First-principles data

gaseous Ti(CH3CH2O)Cl3 by ωB97X-D3(BJ) -> magnitude of the dipole moment 4.16 D
2H-MoSe2 (P63/mmc), Ag-for-Mo substitution by r²SCAN+rVV10 with HSE06 band edges (remark: a further charge may be stable; a charge may not be stable) -> minimum stable charge state -2 e
clean Si(001)-2×1, calculated in a cell of four dimers, neutral C atom on Si's site, simulation cell of area 1.18 nm² by RPBE//r²SCAN+rVV10 (remark: r2SCAN+rVV10 missed its lab check) -> segregation energy L9 → L2, negative if segregation is favoured -0.24 eV
protonolysis reaction B(CH3)2(OH)(g) + H2O(g) → B(CH3)(OH)2(g) + CH4(g) by PBE0-D3(BJ)//ωB97X-D3(BJ) (remark: the same calculation in ωB97M-V missed its lab check on activation energies) -> ΔH‡(298 K) relative to separated reactants on the singlet surface 110.2 kJ mol⁻¹
bare ruthenium (0001) substrate, band of the rock of CH3 bonded to three Ru (the lower in wavenumber of 2 such; one mode per cell) at the reacting site after the step InMe3 → InMe2* + Me*, simulation cell of 1.0 nm² by DFT (PBEsol) (remark: such values missed their lab check in r2SCAN+rVV10; the product may have lower forms) -> band position (harmonic approximation) 393 cm-1
Si(100)-(2×1), with one OH and one H on each dimer, and every OH on the same side of the row, after 3.4 exchanges per nm² of OH for Cl, one impact of a neutral 25 eV Ar atom, impinging normally, impact parameters 1.39 Å (Cl, 1.9 Å above the top) and 1.74 Å (Si, 0.1 Å below the top), slab 0 K by r²SCAN molecular dynamics (remark: one trajectory, not a mean) -> maximum recoil energy of any Cl target atom 5.84 eV
bare Mo(110) slab, C atom (bonded to 3 H and O; one of 3 alike) of intact adsorbed Si(nPr)(OMe)3, surface coverage 0.65 nm⁻² by RPBE ΔSCF on r²SCAN+rVV10 geometries (remark: not checked against measurements; at best metastable, as a reacted form is lower) -> core-level C 1s binding-energy shift (relative to C bonded to 3 H and O in gaseous Si(nPr)(OMe)3, a mean over 3 such atoms, after adding the adsorbate-free surface's work function) -0.94 eV
transfer of one chlorine atom from AlCl3* to the surface, leaving AlCl2*, on Al/Sc-terminated Al3Sc(111) with Sc preadsorbed at an areal density of 10.3 nm⁻², A = 1.16 nm² by rev-vdW-DF2 (remark: this method missed its lab check on clean surfaces' barriers; the surface itself rearranges; the program warned about an electronic state) -> ETS relative to the gas-phase reactant -3.97 eV, transition-state destabilisation relative to the clean surface, both energies referenced to the gas (positive = less stable) -2.25 eV